{"compound": "reaction Al(C2H5)2(dmap)* → Al(C2H5)(dmap)* + C2H5* on Al/Cu-terminated θ-CuAl2(101)", "system": "dmap: 1-dimethylamino-2-propoxide", "method": "harmonic transition-state theory on rev-vdW-DF2", "remark": "this method missed its lab check on barriers", "base-10 logarithm of the forward reaction rate constant in s⁻¹ at 200 °C": 6.0, "base-10 logarithm of the forward reaction rate constant in s⁻¹ at 300 °C": 7.1, "base-10 logarithm of the forward reaction rate constant in s⁻¹ at 400 °C": 7.9, "log10 of the site-normalized backward rate constant in s⁻¹ at unit coverages, 300 °C": 3.3, "log10 of the fraction of gas-phase collisions with the surface that lead to reaction at 300 °C": 0.0}
{"compound": "surface fragment Al(Me-amd)Cl2 on the Al/Ru-terminated (110) face of RuAl", "system": "Me-amd: N,N'-dimethylacetamidinate", "method": "rev-vdW-DF2", "remark": "this method missed its lab check", "energy of adsorption (negative = exothermic) [eV]": -2.18, "formation energy relative to Al(s), CH4(g), NH3(g), HCl(g) and H2(g) [eV]": -1.24}
{"compound": "gaseous SnCl3(NiPr2)", "system": "name: trichloro(diisopropylamido)tin", "method": "G0W0@ωB97X-D3(BJ)//ωB97X-D3(BJ)", "binding energy of the occupied level numbered 1 from the HOMO, degenerate sets counted once [eV]": 8.9}
{"compound": "Zn4SeS3", "space_group": "P-43m", "system": "point defect Ta_Zn, an ordered alloy", "method": "r²SCAN with HSE06 band edges", "remark": "spin-orbit coupling matters here, and is left out; less sure for a partly filled d or f shell; an unsure finite-size correction; the host's gap may be too narrow", "triple donor level (3+/2+) above Ev [eV]": 0.69, "triple donor level (3+/2+) below Ec [eV]": 2.34}
{"compound": "the reaction HCOOH* → HCO* + OH* on Ru(0001) precovered with 0.6 cymene per nm²", "system": "1.59 nm² cell, cymene: p-cymene", "method": "harmonic transition-state theory on optB88-vdW//rev-vdW-DF2", "remark": "the same calculation in rev-vdW-DF2 missed its lab check on clean surfaces' barriers", "base-10 logarithm of the forward reaction rate constant in s⁻¹ at 200 °C": 9.7, "base-10 logarithm of the forward reaction rate constant in s⁻¹ at 300 °C": 10.1, "base-10 logarithm of the forward reaction rate constant in s⁻¹ at 400 °C": 10.4}
{"compound": "ZrSi2 (zirconium disilicide)", "space_group": "Cmcm", "system": "K diffusion via vacancies, on Si's site, paired with a vacancy of Si, axes c < a < b", "method": "RPBE on r²SCAN geometries", "remark": "not checked against measurements", "Eb(solute–vacancy), with Eb > 0 for attraction [eV]": 0.98}
{"compound": "gaseous AlCl(OEt)", "system": "name: chloro(ethoxo)aluminium", "method": "binary-encounter-Bethe (BEB) theory on G0W0 levels//ωB97X-D3(BJ)", "remark": "not checked against measurements", "total electron ionization cross section at 70 eV [Å²]": 14.0, "total electron ionization cross section at 100 eV [Å²]": 13.5, "total electron ionization cross section at 200 eV [Å²]": 10.5, "total electron ionization cross section at 500 eV [Å²]": 6.12, "total electron ionization cross section at 1000 eV [Å²]": 3.69}
{"compound": "indium zinc oxide (amorphous, 1 In per 3 Zn)", "system": "Zn atom (bonded to 4 O; 3.39 Å from the defect) at interstitial H (charge +1; as a hydroxyl; nearest metals Zn at 2.3 Å, Zn at 2.5 Å, Zn at 2.5 Å, Zn at 2.5 Å and In at 2.6 Å)", "method": "DFT-r2SCAN", "remark": "not checked against measurements; a learned potential made the glass; without the cell's charged background, about 0.2 eV higher per unit of positive charge; with the core hole its sign may differ", "Zn 1s XPS binding energy shift (initial-state approximation) referenced to the mean of all Zn sites in the defect-free film [eV]": 0.00, "Zn 1s binding energy shift in the initial-state approximation, relative to the same atom without the defect [eV]": 0.06}
{"compound": "gallium zinc oxide (amorphous, 1 Ga per 2 Zn)", "system": "O atom (bonded to 4 Zn; 2.83 Å from the defect) at an O vacancy holding one H (charge -1; as H on metal; the missing O was bonded to 1 Ga and 3 Zn; nearest metals Zn at 1.8 Å, Zn at 1.9 Å, Ga at 2.3 Å, Zn at 2.4 Å and Zn at 3.3 Å)", "method": "DFT-r2SCAN", "remark": "not checked against measurements; a learned potential made the glass; metals trap two of the electrons, and in HSE06 such forms are almost never as stable as charge +1; includes a lasting rearrangement of the glass; without the cell's charged background, about 0.2 eV higher per unit of positive charge; with the core hole its sign may differ", "O 1s XPS binding energy shift (initial-state approximation) referenced to the mean of all O sites in the defect-free film [eV]": -0.22, "O 1s binding energy shift in the initial-state approximation, relative to the same atom without the defect [eV]": 0.21}
{"compound": "lone Pd adatom on a coherently strained 2 ML Pd overlayer on W(110)", "method": "transition-state theory on r²SCAN+rVV10", "remark": "not checked against measurements; the added element's arrangement is assumed; the prefactor is assumed, and may be tenfold off", "adatom-surface atom exchange rate per path at 25 °C [s⁻¹]": 0.0013, "adatom-surface atom exchange rate per path at 100 °C [s⁻¹]": 1.6, "adatom-surface atom exchange rate per path at 250 °C [s⁻¹]": 5200, "adatom-surface atom exchange rate per path at 400 °C [s⁻¹]": 460000}
{"compound": "a-In–Ga–Zn–O with cation ratio In:Ga:Zn = 1:3:2", "system": "O atom (bonded to 2 Ga and 1 Zn; 3.02 Å from the defect) at an O vacancy (charge 0; the missing O was bonded to 1 Ga and 3 Zn; nearest metals Zn at 1.2 Å, Ga at 1.4 Å, Zn at 3.0 Å, Zn at 3.2 Å and Ga at 3.2 Å)", "method": "LAK on r²SCAN geometries", "remark": "such values missed their lab check; a learned potential made the glass; includes a lasting rearrangement of the glass", "C_Q(¹⁷O) [MHz]": 3.82}
{"compound": "gallium zinc oxide (amorphous, 2 Ga per 1 Zn)", "system": "Zn atom (bonded to 4 O and 1 H; to 4 O without the defect; 2.11 Å from the defect) at interstitial H (charge -1; as H on metal; nearest metals Ga at 1.6 Å, Zn at 2.1 Å, Ga at 2.3 Å, Ga at 2.9 Å and Ga at 3.1 Å)", "method": "DFT-r2SCAN", "remark": "such values missed their lab check; a learned potential made the glass; usually not the lowest form at this charge; includes a lasting rearrangement of the glass", "⁶⁷Zn C_Q [MHz]": -23.5, "quadrupolar asymmetry parameter ηQ": 0.39}
{"compound": "zinc-blende gallium(III) arsenide", "space_group": "F-43m", "system": "(As_Ga–O_As) defect complex, charge +1, C3v symmetry, atom: the defect's O, with 3 Ga as neighbours", "method": "DFT-r2SCAN", "on-site force constant along the stiffest axis (all other atoms fixed) [eV/Å²]": 9.74, "intermediate principal value of the onsite force-constant tensor Φii (all other atoms clamped) [eV/Å²]": 9.72, "lowest eigenvalue of the single-atom Hessian (all other atoms frozen) [eV/Å²]": 3.99}
{"compound": "perovskite-type BaZrO3 with 1 Ba atom and 1 O atom removed from a cell of 8 formula units", "system": "lowest arrangement found, stress-free, space group Amm2", "method": "DFT-PBEsol", "remark": "not checked against measurements", "calculated band-gap energy [eV]": 2.66}
{"compound": "reaction Ti(N(CH3)2)2Cl2* → Ti(N(CH3)2)2Cl* + Cl* on Si-terminated C54-TiSi2(111) precovered with 13.9 H per nm²", "system": "1.36 nm² cell", "method": "rev-vdW-DF2", "remark": "this method missed its lab check on clean surfaces' barriers; the surface itself rearranges; may include a further rebuilding of the surface", "forward activation barrier from the adsorbed reactant [eV]": 0.96}
{"compound": "α-SiO2(0001) (quartz) with 9.7 geminal Si–OH groups per nm²", "system": "surface O atom (bonded to Si; accepting 2 H bonds from O; 0.2 Å below the adsorbate-free surface's top heavy atom) beside reacted Al(NMe2)3 (turned into C6H20AlN3 (with H2 from the slab, on O)), coverage 0.70 per nm²", "method": "r²SCAN+rVV10", "remark": "other products may be lower", "O–Si bond length [angstrom]": 1.58, "d_min(H···A) for H-bonds accepted from O [angstrom]": 1.34}
{"compound": "ZrSSe-on-PtSe2 bilayer, AbC BcA stacked, with the ZrSSe layer ordered S-Zr-Se upward", "system": "sites lettered from the bottom, anions in capitals, strained to a common lattice", "method": "r²SCAN+rVV10", "remark": "not checked against measurements", "E_rel (reference: AbC AbC stacking) [meV per unit cell]": 16.70, "distance from the top atomic plane of the lower layer to the bottom atomic plane of the upper layer [angstrom]": 3.114, "potential step (top vacuum minus bottom vacuum) [mV]": -109.7, "interlayer C-mode frequency (rigid-layer approximation) [cm^-1]": 13.1, "rigid-layer LBM frequency [cm^-1]": 29.4, "interlayer electron transfer (bottom to top) [×10¹² cm⁻²]": 1.44}
{"compound": "SiHCH3* decomposition to CH3* and SiH* over the Si-terminated (210) facet of HfSi (lattice parameters ordered b < c < a)", "method": "rev-vdW-DF2", "stretched C-Si bond length in the TS geometry (bond breaking) [angstrom]": 2.94, "abs(ν_imag) at the TS, rigid slab [cm^-1]": 114, "transition-state net Bader charge of the adsorbate [e]": -0.70, "ΔZPE‡ (forward) [eV]": -0.09}
{"compound": "gaseous Si(CH2tBu)Cl3", "system": "name: trichloro(neopentyl)silane", "method": "G0W0@ωB97X-D3(BJ)//ωB97X-D3(BJ)", "remark": "not checked against measurements", "binding energy of the occupied level numbered 17 from the HOMO, degenerate sets counted once [eV]": 22.6, "binding energy of the occupied level numbered 18 from the HOMO, degenerate sets counted once [eV]": 25.3, "binding energy of the occupied level numbered 19 from the HOMO, degenerate sets counted once [eV]": 26.0, "binding energy of the occupied level numbered 20 from the HOMO, degenerate sets counted once [eV]": 26.3}
{"compound": "clean AlN(10-10)", "system": "surface Al atom (bonded to 3 N, and to Xe of the adsorbate; 0.1 Å below the adsorbate-free surface's top heavy atom) beside reacted XeF2 (split into Xe (on Al) and 2 × F (on Al)), coverage 1.08 per nm²", "method": "r²SCAN ΔSCF on r²SCAN+rVV10 geometries", "remark": "its lab check passed, but had no case like this; its calibration, in a metal, may not carry over; other products may be lower", "Al 2p3/2 binding energy (referenced to the vacuum level of the adsorbate-free surface, calibrated to one measured line) [eV]": 78.20}
{"compound": "SiO2/Si(111) interface with a nearby oxygen vacancy", "system": "5.3 Å into the amorphous SiO2 from interface 1, at a site bonded to 2 Si, Fermi level at the VBM of Si, against O2 molecules", "method": "DFT-HSE06", "remark": "one site in one model; not checked against measurements", "formation energy for a defect charge of 0 [eV]": 5.60}
{"compound": "A-type lanthanum(III) oxide", "system": "point defect Au_La, with the pure elements as reservoirs", "method": "DFT-HSE06", "remark": "a hybrid suits this metal reservoir poorly; not checked against measurements", "energy of defect formation with the Fermi level at the gap centre [eV]": 8.46, "ground-state defect charge for EF − EV = Eg/2 [e]": -2, "formation energy in the +4 charge state with the Fermi level at the valence band maximum [eV]": 5.74, "formation energy in the +3 charge state with the Fermi level at the valence band maximum [eV]": 5.89, "formation energy in the +2 charge state with the Fermi level at the valence band maximum [eV]": 6.68, "formation energy in the 0 charge state with the Fermi level at the valence band maximum [eV]": 9.22}
{"compound": "gas-phase dissociative electron attachment e⁻ + GeMe3(dmp) → GeMe3⁻ + dmp", "system": "dmp: 3-dimethylaminopropyl", "method": "ωB97M-V//ωB97X-D3(BJ)", "remark": "not checked against measurements", "thermodynamic threshold energy at 0 K [eV]": 2.12}
{"compound": "Si on C's site near the interface of nitrided SiO2 on the polar faces of 4H-SiC", "system": "3.8 Å into the 4H-SiC from interface 1, the Si face, (0001), of 4H-SiC against nitrided SiO2, at a site bonded to 4 Si, Fermi level at the VBM of 4H-SiC, against Si and graphite", "method": "DFT-r2SCAN", "remark": "one site in one model; not checked against measurements", "formation energy for a defect charge of +1 [eV]": 3.88, "formation energy for a defect charge of 0 [eV]": 3.95}